Calculated properties

Task: estimate the PW91 result for Cd2SeTe (R-3m).
Answer: near-Fermi-level density of states (DOS, window half-width ≈ 0.2 eV) 0.316 states/eV per atom and average v<sub>F</sub> 4.467 10⁵ m/s

Q: What does PW91 give for TaPF (Cmmm, no. 65)?
A: The near-Fermi-level density of states (DOS, window half-width ≈ 0.2 eV) is 0.426 states/eV per atom.

Q: What does PBE give for tantalum monocarbide (TaC) (Fm-3m, no. 225) (lattice fixed to that of VC)?
A: The near-Fermi-level density of states (DOS, window half-width ≈ 0.2 eV) is 0.254 states/eV per atom, the average v<sub>F</sub> is 10.98 10⁵ m/s, the G<sub>H</sub> is 370.6 GPa, the Hill Young's modulus E<sub>H</sub> is 956.2 GPa, the C<sub>11</sub> is 1687 GPa and the C<sub>12</sub> is 294.7 GPa.
As measured, unstrained TaC (B1, Fm-3m) has a shear modulus of 220 GPa (300 K). As measured, unstrained TaC (face-centered cubic, Fm-3m) has a Young's modulus of 537 GPa.

Q: What does PBE give for ScAlAs2 (P4/mmm) (remark: doubtful)?
A: The near-Fermi-level density of states (DOS, window half-width ≈ 0.2 eV) is 0.238 states/eV per atom.

Q: What does LDA give for NaCl-type yttrium monoselenide?
A: The near-Fermi-level density of states (DOS, window half-width ≈ 0.2 eV) is 0.467 states/eV per atom and the average v<sub>F</sub> is 8.938 10⁵ m/s.

Q: What does PBEsol give for Zn<sub>3</sub>AsSb (Pm-3m, no. 221) (remark: doubtful)?
A: The near-Fermi-level density of states (DOS, window half-width ≈ 0.2 eV) is 0.907 states/eV per atom.

Q: What does LDA give for HfTa2C2Si (P3m1) (+3% shear strain between [0001] and [1-100])?
A: The near-Fermi-level density of states (DOS, window half-width ≈ 0.2 eV) is 0.418 states/eV per atom.

Task: estimate the r2SCAN result for titanium monoselenide (TiSe) (P6<sub>3</sub>/mmc, no. 194) (lattice fixed to that of TiTe).
Answer: near-Fermi-level density of states (DOS, window half-width ≈ 0.2 eV) 1.008 states/eV per atom and average v<sub>F</sub> 1.893 10⁵ m/s